Calculations on a Na_Cd center in Cd2HgO5Si (#129) with derived from HSE06, and from the study of a defect (r2SCAN, against HSE06's band edges, with one trapped carrier's self-interaction removed) yield a distance from the dopant's acceptor transition level to the nearer of the VBM and CBM of 0.68 eV. With derived from HSE06, and from the study of a defect (r2SCAN+rVV10, against HSE06's band edges), we obtain for a Cs_Ba center in Ba2H6Mg (#164) a distance from the dopant's acceptor transition level to the nearer of the VBM and CBM of 1.57 eV. Calculations on a Be_Al center in AlNOZn (#76) with derived from HSE06, and from the study of a defect (r2SCAN, against HSE06's band edges, with one trapped carrier's self-interaction removed) yield a distance from the dopant's acceptor transition level to the nearer of the VBM and CBM of 1.10 eV. With derived from HSE06, and from the study of a defect (r2SCAN, against HSE06's band edges, with one trapped carrier's self-interaction removed), we obtain for a Si_V center in monoclinic lanthanum vanadate a distance from the dopant's acceptor transition level to the nearer of the VBM and CBM of 1.51 eV. With derived from HSE06, and from the study of a defect (r2SCAN+rVV10, against HSE06's band edges, with one trapped carrier's self-interaction removed), we obtain for a Cs_Ba center in BBa2S6 (#14) a distance from the dopant's acceptor transition level to the nearer of the VBM and CBM of 0.69 eV. Calculations on a Ga_Ge center in Cu2Ge3I12Zn2 (#2) with derived from HSE06, and from the study of a defect (r2SCAN+rVV10, against HSE06's band edges) yield a distance from the dopant's acceptor transition level to the nearer of the VBM and CBM of 1.03 eV. Calculations on B on Si's site in Bi2Si2O7 (C2/m) with derived from HSE06, and from the study of a defect (r2SCAN, against HSE06's band edges, with one trapped carrier's self-interaction removed) yield a distance from the dopant's acceptor transition level to the nearer of the VBM and CBM of 0.83 eV. With derived from HSE06, and from the study of a defect (r2SCAN, against HSE06's band edges, with one trapped carrier's self-interaction removed), we obtain for Si on P's site in SrCaGaPN4 (I-4) a distance from the dopant's acceptor transition level to the nearer of the VBM and CBM of 0.73 eV.